Calculated properties

r2SCAN meta-GGA run on BeB4C2N2 in Pnma, #62, (0 0 1) surface plane finished: surface energy per unit area = 0.67 J/m^2
r2SCAN meta-GGA run on LiFeRhSn in F-43m, #216 finished: E_form = -0.32 eV atom⁻¹
r2SCAN meta-GGA run on Li2TaO3(OH) in I-4, #82 finished: average volume per atom = 9.6 Å3/atom
r2SCAN meta-GGA run on MgScTi3V3N8 in R-3m, #166 finished: shear elastic modulus = 193 GPa, modulus of elasticity = 460 GPa
DFT (PBEsol) run on LaScCo2C2 in P2_1, #4, (1 1 0) surface plane, no spin finished: surface energy per unit area = 1.48 J/m^2
derived from the RPA on the volume (on r2SCAN's orbitals) run on Th2C2Sb in C2/c, #15 finished: thorium mass per unit volume (RPA) = 7.06 g/cm³
r2SCAN+DMFT at 600 K with a fixed double counting run on Nb12CrGa5C6 in P-62m, #189 finished: magnetic-ion share of the DMFT DOS at the gap edge where that share is smaller (0 if gapless or if a wide band sets the gap) = 0.00 %
DD-RSH-CAM with spin-orbit coupling run on BiOF in R3, #146 finished: calculated difference between the lowest direct and fundamental band gaps (E_dir − Eg) in DD-RSH-CAM = 0.28 eV
r2SCAN+DMFT at 600 K with a fixed double counting run on B2 FeCo in Pm-3m, double counting: fixed, bands: r2scan, kelvin: 600 finished: magnetic-ion share of the DMFT DOS at the gap edge where that share is smaller (0 if gapless or if a wide band sets the gap) = 0.00 %, DMFT lasting moment m averaged over the Fe sites = 2.37 μB
r2SCAN+rVV10 run on Sn3O2 in P2/m finished: E_form = -1.08 eV atom⁻¹
r2SCAN meta-GGA run on NbV3Mn6 in P4/mmm, #123 finished: shear elastic modulus = 74 GPa, modulus of elasticity = 180 GPa
r2SCAN meta-GGA run on CoNiPd2 in Fm-3m, #225 finished: E_form = 0.04 eV atom⁻¹
r2SCAN meta-GGA run on Li4Ti5Sb2Te5 in R-3m, #166 finished: max. atomic moment = 1.38 μB, magnetisation μ0M = 0.00 T, magnitude of the spin polarisation P at the Fermi energy = 0.00 %, energy change from FM to the most stable non-FM ordering = -29 meV per magnetic atom
r2SCAN+U+rVV10 run on Co2B6O9ClF2(NO3) in R3, #146 finished: shear elastic modulus = 34 GPa, modulus of elasticity = 87 GPa
a learned potential, quasi-harmonic to first order, on a structure that the potential relaxed and DFT didn't run on ZrRh4Ir in P4/mmm, #123 finished: average linear thermal expansion coefficient at room temperature (machine-learning potential) = 7.5 10⁻⁶/K, MLIP-predicted mean CLTE, 300 K to 1000 K = 7.8 10⁻⁶/K, average Grüneisen parameter at room temperature from a machine-learning potential = 2.13, (∂P/∂T)_V at room temperature from a machine-learned interatomic potential = 5.70 MPa/K, linear thermal expansion coefficient along the a axis at room temperature from a machine-learning potential = 7.9 10⁻⁶/K, linear thermal expansivity parallel to b at room temperature (machine-learned force field) = 7.9 10⁻⁶/K
r2SCAN meta-GGA run on WMo2B2 in Cmmm, #65, (0 1 0) surface plane finished: work function Φ = 4.84 eV
r2SCAN+U run on beta-PtO2 in Pnnm finished: ρ_calc = 11.73 g/cm³; vs observed: PtO2 (phase not stated): density = 10200 kg/m³ (298 K)
r2SCAN meta-GGA run on SnPO3Cl3 in C2/m, #12, (1 0 -1) surface plane finished: surface energy per unit area = 0.07 J/m^2
r2SCAN+rVV10 run on Bi2PN in P21 finished: calculated band gap = 0.00 eV
r2SCAN+U run on Fe11O12 in P-1, #2 finished: net magnetic moment per magnetic atom with unconstrained spin directions = 0.00 μB
r2SCAN+U run on FeMoO4 in P-42_1m, #113 finished: magnetic moment per atom = 0.00 μ_B/atom
r2SCAN+rVV10 run on NaHgBi in Pnma, (201) surface finished: surface energy per unit area = 0.40 J/m^2
r2SCAN+rVV10 run on NbV2Se3 in Cmcm, #63 finished: E_form = -0.90 eV atom⁻¹
r2SCAN meta-GGA run on BaNb2Ni in P4bm, #100 finished: average volume per atom = 28.6 Å3/atom
DFT (PBEsol) run on Ni2Pd3 in P4/nmm, #129, (1 0 5) surface plane finished: surface energy per unit area = 1.85 J/m^2
r2SCAN meta-GGA run on Sr2CaAlWN5 in P1 finished: E_form = -1.18 eV atom⁻¹
r2SCAN meta-GGA run on MnIr4Ga in P-6m2, #187 finished: E_form = -0.18 eV atom⁻¹
r2SCAN+rVV10 run on Bi2Po2Te in R3m, #160 finished: ρ_calc = 8.84 g/cm³, energy relative to the most stable decomposition products = 25 meV/atom, cohesion energy = 2.68 eV atom⁻¹
r2SCAN+U run on SrAcFeTaO6 in P21 finished: average volume per atom = 13.3 Å3/atom
r2SCAN meta-GGA run on Tc2MnB in Cmcm, #63 finished: magnetic moment per atom = 0.00 μ_B/atom
r2SCAN+rVV10 run on GeSb4S4 in P-3m1 finished: magnetic moment per atom = 0.00 μ_B/atom
r2SCAN+rVV10 run on Re3HSe4 in P-1, #2, (0 0 1) surface plane finished: E_vac − E_VBM = 5.86 eV